Simulation summary

| Formula | Space group | Case | Method | Remark | Result |
|---|---|---|---|---|---|
| polar dissociation of an isolated BCl2(O2CH) molecule to BCl2⁺ and O2CH⁻ by electron impact | - | - | r²SCAN-D4//ωB97X-D3(BJ) | not checked against measurements | thermochemical threshold Eth(0 K) 9.38 eV |
| pseudomorphic Re/Pd(110) | - | - | DFT-PBEsol | the same calculation in r2SCAN+rVV10 missed its lab check on wetting | energy change per atom on transferring metal from its unstrained bulk to monolayer 1 (negative when it wets) 1.47 eV; ΔEf (ML 2) per atom vs. unstrained bulk metal -0.32 eV; ΔEf (ML 3) per atom vs. unstrained bulk metal -0.13 eV; Δγ = (EML/sub − E_sub − N E_bulk)/A 2.21 J m-2; mean adatom binding energy in the first ML, gas-phase atom reference (positive = bound) 7.32 eV; first-monolayer subsurface energy relative to the surface overlayer, per atom (negative if burial is favoured) -1.14 eV |
| hafnium lead carbide (Hf2PbC) | P63/mmc, no. 194 | - | DFT-PBEsol | not checked against measurements | electron-phonon coupling strength λ 0.362; electron–phonon transport coupling parameter λtr for current along a 0.386; c-axis transport electron–phonon coupling constant 0.373; ω_log 15.9 meV |
| an interstitial H2 molecule in amorphous InGaZnO4 (cooled at 270 K/ps) | - | Fermi level at the conduction band minimum, against H2 gas | HISS | a learned potential made the glass; not checked against measurements | std. dev. of E_form among sites neighboring voids where H2 does not dissociate (charge 0) 0.10 eV |
| reaction O2* → 2 O* on Ru/Si-terminated CsCl-type RuSi(110) precovered with 13.4 O per nm² | - | 0.97 nm² cell | optB88-vdW//rev-vdW-DF2 | not checked against measurements; the surface itself rearranges; the layer rearranges into a higher form than its reference, and a lower one may exist; an adsorbed state may be short-lived; it may split as it lands; the layer rearranges into a lower form than its reference; the layer has a lower arrangement that the search missed; may include a further rebuilding of the surface | reaction energy for separately adsorbed reactants and products -3.21 eV |
| O vacancy in amorphous In–Ga–Zn–O with a cation ratio In:Ga:Zn of 2:1:3 | - | mean over samples | HSE06 + transition-state theory with r²SCAN prefactors | a learned potential made the glass; not checked against measurements | common logarithm of the defect's diffusion coefficient in cm² s⁻¹, charge state +2, 100 °C -20.1; common logarithm of the defect's diffusion coefficient in cm² s⁻¹, charge state +2, 200 °C -16.1; common logarithm of the defect's diffusion coefficient in cm² s⁻¹, charge state +2, 300 °C -13.5; common logarithm of the defect's diffusion coefficient in cm² s⁻¹, charge state +2, 400 °C -11.7 |
| gaseous Si(vinyl)4 | - | name: tetravinylsilane | PBE0-D3(BJ)//ωB97X-D3(BJ) | not checked against measurements | first vertical ionization energy 9.20 eV; adiabatic ionization potential with rearrangement of the cation 7.23 eV |
| gas-phase reaction Ru(C2H5)Cp(CO) + Si(NH2)4 → RuH(NHSi(NH2)3)(C2H5)Cp(CO) | - | second reactant: a molecular model of an amino group; surface modeled: silicon nitride | ωB97X-D3(BJ) | - | Hirshfeld charge q_Ru in reactant 1 0.29 e; internuclear distance of the reacting H–N bond in the second reactant 1.01 Å; MBO of the reacting H–N bond in reactant 2 0.95 |
| OH-terminated amorphous TiO2 (4.1 OH nm⁻²) | - | MoO2Cl2 adsorbed on a full inhibitor layer of ethanol (bound by EtOH + OH* → C2H5O* + H2O; 4.1 per nm²), less one molecule per cell,, 1.46 nm² cell, gas at 10 Pa | transition-state theory on HSE06-D3(BJ)//r²SCAN+rVV10 | not checked against measurements; one patch of a glass that a learned potential made; with estimated vibrations | common logarithm of the fraction of sites occupied by the intact molecule at equilibrium at 400 °C, disregarding reactions -2.5 |
| O vacancy near the interface of HfO2/SiO2 on Si(110) | - | 1.6 Å into the amorphous SiO2 from interface 2, the first interface of SiO2 with HfO2, at a site bonded to 2 Si, Fermi level at the VBM of Si, against O2 molecules | HISS | one site in one model; not checked against measurements | ΔEf, charge state 0 5.23 eV |
| a-InGaZnO (In:Ga:Zn = 2:1:2) with one O atom replaced by F | - | at an O site originally bonded to Ga at 1.80 Å, Zn at 1.96 Å, In at 2.10 Å | DFT (r2SCAN) | a learned potential made the glass; not checked against measurements; one site in one model; in a larger cell the conduction band may take its electrons | transition level (+1/−1) below Ec -0.98 eV |
| gaseous SF3Cl | - | name: chlorotrifluorosulfur | r²SCAN-D4//ωB97X-D3(BJ) | this method's mean absolute error is over its lab check's limit | adiabatic electron affinity (EA_a) 2.53 eV |
| clean Ru(0001) surface | - | bis(ethylcyclopentadienyl)ruthenium adsorbed on a full inhibitor layer of iodoethane (bound by EtI → C2H4* + I* + ½ H2; 2.5 per nm²), less one molecule per cell,, 1.57 nm² cell, gas at 10 Pa | transition-state theory on r²SCAN+rVV10 | not checked against measurements; with estimated vibrations | common logarithm of the fraction of sites occupied by the intact molecule at equilibrium at 250 °C, disregarding reactions 0.0 |
| amorphous In-Ga-Zn oxide (In:Ga:Zn = 1:3:2) | - | H atom (of a hydroxyl; nearest O at 1.016 and 1.47 Å; its O has Zn at 1.98 Å (which has 4 O), Ga at 2.08 Å (5 O), In at 2.21 Å (5 O)) at interstitial H (charge -1; as a hydroxyl; nearest metals Zn at 2.2 Å, Ga at 2.5 Å, Ga at 2.7 Å, In at 2.8 Å and Ga at 3.0 Å) | DFT (r2SCAN) | such values missed their lab check, which had only other elements; a learned potential made the glass; it may ionize in a larger cell; metals trap two of the electrons, and in HSE06 such forms are almost never as stable as charge +1; includes a lasting rearrangement of the glass | ²H QCC (C_Q) 0.156 MHz; quadrupolar asymmetry 0.01 |
| molybdenum (Mo) | Im-3m, no. 229 | interstitial Br atom (Br_i), another low site, Br next to 8 Mo, 1.76 Å from the nearest ideal Mo site | PBEsol on rescaled r²SCAN geometries | not checked against measurements; the small cell strains the interstitial, raising its energy | relative energy (above r2SCAN's most stable site, which has Br next to 5 Mo, host Mo displaced off the lattice sites; without zero-point energy) 0.11 eV |
| cobalt adatom on iridium (100) | - | - | transition-state theory on r²SCAN+rVV10 | this method missed its lab check on barriers; the program warned about an electronic state; the prefactor is assumed, and may be tenfold off | atomic exchange rate per path, adatom with surface atom, at 25 °C 2e-12 s⁻¹; atomic exchange rate per path, adatom with surface atom, at 100 °C 1.6e-07 s⁻¹; atomic exchange rate per path, adatom with surface atom, at 250 °C 0.062 s⁻¹; atomic exchange rate per path, adatom with surface atom, at 400 °C 78 s⁻¹ |
| unimolecular decomposition of GeHBr3(g) to GeBr3(g) and H(g) | - | - | ωB97M-V//ωB97X-D3(BJ) | not checked against measurements | bond dissociation energy (BDE) at 0 K 3.13 eV |
| AlN(0001), with NH2 on three in four of the top Al atoms and NH3 on the rest, carrying the product of Mo(CO)6 → Mo(CO)5* + CO | - | H2 adsorbed, 1.00 nm² cell | HSE06-D3(BJ)//r²SCAN+rVV10 | not checked against measurements; the polar slab has an unscreened field | energy change on adsorption of the intact molecule (negative if bound) -0.09 eV |
| bare m-HfO2(-111) with adsorbed CH4 | - | coverage 0.76 per nm², intact | rev-vdW-DF2//r²SCAN+rVV10 | - | adsorption energy E_ads (negative = exothermic) -0.22 eV |
| alpha-quartz silica | - | C–B complex (C_O–B_Si), in its lowest form at each charge | hybrid DFT (HSE06) | not checked against measurements | trace of the relaxation volume tensor for q = -1, EF at the VBM -1.3 Å^3; V_rel (q = -1, EF = CBM) -18.2 Å^3 |
| rutile TiO2 codoped with 1 Ca_Ti and 2 Ta_Ti per 8 f.u. | - | lowest arrangement found, stress-free, space group Cm, the ideal rutile cell's axes a ≤ b | DFT-PBEsol | not checked against measurements | a-axis lattice constant 4.712 Å; cell parameter along the b axis 4.712 Å; c-axis lattice constant 3.045 Å; Vf.u. 33.79 Å^3; maximum absolute deviation of the lattice angles α, β, γ from 90° 1.6 ° |
| gas-phase oxidative addition Rh(C2H4)2(acac) + SiH4 → RhH(C2H4)2(SiH3)(acac) | - | acac: acetylacetonate | ωB97X-D3(BJ) | - | distance in the product between the formerly bonded Si and H atoms 2.60 Å; Mayer bond order of the broken Si-H bond in the product 0.05; Rh–Si internuclear separation for the product's new bond 2.31 Å; product Mayer bond order for the newly created Rh–Si bond 0.93; Rh–H internuclear separation for the product's new bond 1.53 Å; product Mayer bond order for the newly created Rh–H bond 0.85 |
| gas-phase dissociative ionization e⁻ + AlMe(hfac) → AlMe⁺ + hfac + 2 e⁻ | - | hfac: hexafluoroacetylacetonato | PBE0-D3(BJ)//ωB97X-D3(BJ) | not checked against measurements | thermochemical threshold Eth(0 K) 12.95 eV |
| β-ZrF4 (100) surface | - | ligand transfer F* + Al(CH3)3 → CH3* + AlF(CH3)2, which hands CH3 to a top Zr atom (originally bonded to 6 F), 1.54 nm² cell | r²SCAN+rVV10 | - | ZPVE correction to the activation barrier from the adsorbed state -0.04 eV; zero-point energy correction to the transition-state energy, relative to the separated reactants 0.07 eV; zero-point correction to the adsorption energy before reaction 0.11 eV; zero-point vibrational energy correction to the overall reaction energy, separated reactants to separated products -0.01 eV |
| polar orthorhombic (Pca21) HfO2 with Ba on 3.12% of the cation sites and compensating vacancies on 1.56% of the O sites | - | clamped to the polar phase's (001) plane at -1% biaxial strain, in its own lowest orientation, one quasi-random Hf31BaO63 cell | r²SCAN+rVV10 | - | mean qB(Ba) 1.52 e; mean qB(Hf) 2.72 e; mean qB(O) -1.36 e |
| a-Si3N4 slab terminated by NH2 (4.3 nm⁻²) and NH (4.3 nm⁻²) | - | H2O adsorbed on a full inhibitor layer of benzotriazole (bound by benzotriazole + NH2* → C6H4N3* + NH3; 3.4 per nm²), 1.16 nm² cell | optB88-vdW//r²SCAN+rVV10 | r2SCAN+rVV10 missed its lab check on layers' densities and losses; one patch of a glass that a learned potential made; the slab has a lower form | energy change on adsorption of the intact molecule (negative if bound) -0.65 eV |
| amorphous In-Ga-Zn oxide (In:Ga:Zn = 2:1:1) | - | O vacancy (charge +1) | DFT (r2SCAN) | not checked against measurements; a learned potential made the glass; such forms are almost never the stable ones; some sites may ionize in a larger cell | second-moment width √M2 of the whole EPR spectrum from In, Ga and H hyperfine couplings (mean value for 24 sites) 207.9 mT; σ of the entire EPR pattern (In, Ga and H hfs), min of 24 sites 50.3 mT; largest overall EPR linewidth (standard deviation) from In, Ga and H hyperfine interactions across 24 sites 417.6 mT; standard deviation (1σ) across 24 sites of the overall rms ESR linewidth from In, Ga and H hyperfine coupling 112.4 mT |
| gas-phase dissociation GaMe(NiPr2) → Ga(NiPr2) + CH3 | - | - | ωB97M-V//ωB97X-D3(BJ) | not checked against measurements | bond dissociation energy (BDE) at 0 K 1.01 eV |
| an adlayer of atomic N on Al/Ni-terminated NiAl(110) | - | 0.94 nm² cell | optB88-vdW//rev-vdW-DF2 | not checked against measurements; the surface itself rearranges; lies above a mixture of thinner and denser layers in rev-vdW-DF2 | ΔEf per adsorbate at 8.5 nm^-2 vs. N2(g), mean -0.24 eV |
| wurtzite GaN | P63mc | Fe on Ga's site, charge +1, 4 unpaired electrons, no free-carrier scattering, 1e20 defects/cm³ | r²SCAN + T-matrix and Boltzmann transport | this method missed its lab check on dopants that give free carriers; the defect's scattering is probably a little low; leaves out scattering by the defect's spin or reorientation; sensitive to a small gap between the defect's levels | average rate of phonon scattering by defects at 1 THz 0.17 ns⁻¹; average rate of phonon scattering by defects at 1.5 THz 0.88 ns⁻¹; average rate of phonon scattering by defects at 2 THz 2.8 ns⁻¹; average rate of phonon scattering by defects at 3 THz 13 ns⁻¹; average rate of phonon scattering by defects at 4 THz 24 ns⁻¹; average rate of phonon scattering by defects at 6 THz 37 ns⁻¹ |
| cubic diamond (carbon) | - | substitutional Co dopant (Co_C) | hybrid DFT (HSE06) | this method missed its lab check on levels | ZPL energy for hole capture by the -1 charge state 3.27 eV; Franck-Condon shift dFC for capture of a hole by a center of charge -1 0.22 eV; average phonon energy ⟨ħω⟩ for hole trapping at a defect of charge -1 100 meV; lower-bound Huang-Rhys factor for capture of a hole by the defect with charge -1 2.2; classical hole capture barrier (q = -1) 10.76 eV; emission peak energy for radiative hole capture in charge state -1 3.05 eV |
| loss of O⁻ from gaseous TaO2Br⁻ to give TaOBr | - | - | ωB97M-V//ωB97X-D3(BJ) | not checked against measurements; a ground state's spin is unsure | fragmentation energy at 0 K 8.23 eV |